* Sc2NiSi2 (space group P4/mbm): r2SCAN C_abs/V of a small sphere in water (400–700 nm) 12 μm²/μm³, C_abs/V of a small sphere in water (700–1350 nm) 4.9 μm²/μm³
* La2MgNi (space group P4/mmm): r2SCAN C_abs/V of a small sphere in water (400–700 nm) 19 μm²/μm³, C_abs/V of a small sphere in water (700–1350 nm) 6.0 μm²/μm³
* LaPdAg (space group P-62m): r2SCAN C_abs/V of a small sphere in water (400–700 nm) 21 μm²/μm³, C_abs/V of a small sphere in water (700–1350 nm) 5.5 μm²/μm³
* SrCu2Au10 (space group Fmmm): r2SCAN C_abs/V of a small sphere in water (400–700 nm) 27 μm²/μm³, C_abs/V of a small sphere in water (700–1350 nm) 3.2 μm²/μm³
* Ca2GaSi2 (space group C2/m): r2SCAN C_abs/V of a small sphere in water (400–700 nm) 12 μm²/μm³, C_abs/V of a small sphere in water (700–1350 nm) 8.7 μm²/μm³
* Sr3AlSi3 (space group C2/m): r2SCAN C_abs/V of a small sphere in water (400–700 nm) 12 μm²/μm³, C_abs/V of a small sphere in water (700–1350 nm) 5.4 μm²/μm³
* La3ZnGa3Ge2 (space group P-62m): r2SCAN C_abs/V of a small sphere in water (400–700 nm) 11 μm²/μm³, C_abs/V of a small sphere in water (700–1350 nm) 3.7 μm²/μm³
* SrBi3 (space group Pm-3m): r2SCAN+rVV10 C_abs/V of a small sphere in water (400–700 nm) 14 μm²/μm³, C_abs/V of a small sphere in water (700–1350 nm) 2.8 μm²/μm³